Simulation summary

DD-r²SCAN gives the Si$_{Hf}$-Sc$_{Hf}$ complex in hafnium dioxide (Pca2$_{1}$) (in its lowest form at each charge) (remark: the pair may not be bound; not checked against measurements) a lowest eigenvalue of the elastic dipole tensor in charge state -3, with the Fermi level at the VBM (positive for lattice expansion) of 10.8 eV, an intermediate principal double-force moment of the defect (elastic dipole, positive = expansive), charge -3, Fermi level at the top of the valence band of 13.0 eV and a highest principal component of the elastic dipole tensor, P$_{max}$ (charge state -3, Fermi level at the valence band maximum, positive for expansion of the host) of 24.1 eV.
HISS + one-dimensional multiphonon theory with HSE06 coupling gives the Ir$_{Zn}$ defect in zinc monoxide (net spin 0 μB at charge +3 and 1 μB at charge +2) (remark: the carrier changes its orbital on the way; from an extrapolated curve; other routes probably dominate; such values missed their lab check badly, and real capture can be far faster) an electron-capture cross section of the +3 charge state at 300 K, direct multiphonon process of 4.2e-18 cm².
rev-vdW-DF2 gives solid Lu(C10H10F7O2)3(phen) (C10H10F7O2 has SMILES CC(C)(C)C(=O)C=C([O-])C(F)(F)C(F)(F)C(F)(F)F) (molecular crystal, space group P21/c, 4 formula units per primitive cell, hypothetical packing copied from the Dy analogue) a mass density of 1.778 g/cc and a unit-cell length along the unique axis of 19.830 Å.
r²SCAN with semicore states predicts that an In atom (bonded to 5 O at 2.06 to 2.20 Å) in amorphous InGaO_x (In/Ga = 3/1) (defect-free, quenched sample 7) (remark: such values missed their lab check, which had only other elements; a learned potential made the glass) has a ¹¹⁵In quadrupole coupling C_Q (eQV_zz/h) of -174 MHz.
r²SCAN predicts that the Ga$_{Al}$ defect in AlOs (Pm$\bar{3}$m) has a QTAIM atomic charge q(Ga) of 0.65 e, a local magnetic moment on Ga of 0 μ_B, a trace of the relaxation volume tensor of 0.5 Å³, a minimum Ga-Os distance of 2.59 Å and a minimum Ga-Al distance of 3.01 Å.
HSE predicts that O_i near the SiO$_{2}$/Si$_{0.75}$Ge$_{0.25}$(110) interface, Si$_{0.75}$Ge$_{0.25}$ strained to Si (3.3 Å into the amorphous SiO2 from interface 1, bonded to 2 Si at charge 0, bonded to 2 Si at charge -2, Fermi level at the VBM of Si0.75Ge0.25, against O2 molecules) (remark: one site in one model; its rebonding leaves an atom further out short of a bond; not checked against measurements) has a defect formation energy in charge state -1 of -1.81 eV.
r²SCAN predicts that the H$_{i}$-C$_{Ge}$ complex in germanium (at the measured lattice, charge 0, C3v symmetry, local vibrational mode: the 4th highest of 4) has a H→D isotope shift of the defect's harmonic vibrational frequency of -15.8 1/cm, a ratio of harmonic wavenumbers before and after replacing the H atom in the defect with deuterium of 1.035 and a change in harmonic wavenumber when the defect's carbon-12 atom is replaced by carbon-13 of -15.7 1/cm.
HSE06 on r²SCAN geometries predicts that an O atom (of a hydroxyl; neighbours In at 2.18 Å (which has 6 O), In at 2.19 Å (6 O); H at 0.967 Å; 0.97 Å from the defect) at an O vacancy holding two H (charge +2; as one H on metal and a hydroxyl; the missing O was bonded to 1 Ga and 2 Zn; nearest metals Ga at 1.9 Å, Zn at 2.0 Å, Zn at 2.5 Å, Ga at 3.3 Å and Zn at 3.4 Å) in amorphous In-Ga-Zn-O (In:Ga:Zn = 1:1:2) (remark: such values missed their lab check; a learned potential made the glass) has a ¹⁷O quadrupole coupling constant (C_Q) of -6.86 MHz and a η$_{Q}$ of 0.70.
RPBE gives As segregant at the Σ3 (112)[1$\bar{1}$0] STGB in bcc Mo (one solute atom per 0.73 nm²) (remark: only its sign in r2SCAN was checked against measurements) a Rice-Wang ΔW$_{sep}$ per solute, most favorable free-surface site on either side of the fracture (< 0 embrittling) of -2.29 eV.
harmonic transition-state theory on RPBE//rev-vdW-DF2 predicts that the decomposition of surface-bound RuCl2(CO)3 to surface-bound RuCl(CO)3 and Cl on Ru(0001) with 23.6 coadsorbed B atoms per nm² (1.02 nm² cell) (remark: the layer has a lower arrangement that the search missed; the saddle has no imaginary mode on a rigid slab; the search may have missed a lower arrangement of the layer; may be too fast, as any rise to the separated fragments isn't counted; further bonds break past the saddle) has a log₁₀ of the surface reaction probability per collision from the gas phase at 300 °C of 0.0.
binary-encounter-Bethe (BEB) theory on G0W0 levels//ωB97X-D3(BJ) predicts that gaseous GaCl2(NH3) (name: amminedichlorogallium) (remark: this method missed its lab check) has a maximum total EI cross section of 13.5 Å².
rev-vdW-DF2 predicts that CH$_{2}$ on the Si-terminated (111) surface of CoSi$_{2}$ precovered with 5.4 N/nm² (1.12 nm² cell) (remark: the surface itself rearranges; the layer rearranges into a lower form than its reference; may include a further rebuilding of the surface; the layer is metastable) has a net QTAIM charge on the adsorbate of -0.88 e, an adsorption-induced work function shift Δφ of -0.09 eV and a harmonic ν$_{max}$ of the adsorbate of 3061 1/cm.
CCSD(T) with measured sublimation enthalpies and rev-vdW-DF2's formation energy of the solid gives MoF$_{6}$(g) + 14/3 SiH$_{3}$Cl(g) → MoSi$_{2}$(s) + 7/6 SiCl$_{4}$(g) + 3/2 SiF$_{4}$(g) + 7 H$_{2}$(g) a ΔH$_{rxn}$(298 K) of -11.46 eV.
PBE0-D3(BJ)/SMD//B3LYP-D4 predicts that water-induced Si–C bond rupture in a low-κ organosilicate modeled as a Si(OH)$_{3}$-CH$_{3}$ cluster in aqueous solution (1 further explicit water, in pure water, direct path with no adduct) (remark: this method missed its lab check) has a ΔG(separated reactants → reactant complex) at 25 °C of 10.7 kJ mol⁻¹, a transition-state Gibbs energy measured from the separated reactants, for formation of the Si-O bond, breaking of the Si-C bond and transfer of H, 25 °C of 199.2 kJ mol⁻¹ and a Gibbs free energy of the product complex relative to the separated reactants at 25 °C of -68.7 kJ mol⁻¹.
r²SCAN+rVV10 gives a free-standing (011) slab of polar orthorhombic (Pca21) ZrO$_{2}$ with 8 cation layers (polar axis c, with 3 HF taken up on each face per 38 Å² cell) (remark: not checked against measurements; the bare film is only metastable; sensitive to the arrangement of H) an ionisation potential shift relative to the clean slab (measured from the bulk valence band maximum, averaged over the two faces) of 1.45 eV.
r²SCAN+rVV10 predicts that single Ga atom on free-standing monolayer 1H-MoSe$_{2}$ with a V_MoSe3 vacancy complex (one Mo and three neighbouring Se, cut from the upper face) (where it lands from above, in a periodic sheet of 77 atoms) has a highest occupied level relative to vacuum on the atom side of -5.16 eV and a bottom empty electronic level, measured from the vacuum level on the side where the atom sits of -4.59 eV.